First-principles data

Formula; Symmetry; System; Functional; Result
As1 Ba1 F7; #2; potassium on the barium site, in the growth that favours it most; r²SCAN with HSE06 band edges; "formation energy at the VBM for charge state +1 1.13 eV; formation energy at the VBM for charge state 0 1.67 eV; formation energy at the VBM for charge state -1 3.22 eV"
Mo2 O6 V1; #136; (100)-oriented surface, top layer 3 O, then VMo2; r²SCAN; local magnetic moment of the topmost V atoms 1.13 μ_B